First-principles data

According to r²SCAN, a Ga dangling bond (backed by three As) near the interface of Al2O3 on In0.5Ga0.5As(110) (1.1 Å into the In0.5Ga0.5As from interface 1, the upper (110) face of In0.5Ga0.5As against Al2O3) (remark: one site in one model; one charge is only metastable; the same calculation in HSE06 failed its lab check on Si and SiC) has a +1/0 CTL relative to the In$_{0.5}$Ga$_{0.5}$As VBM of 0.73 eV.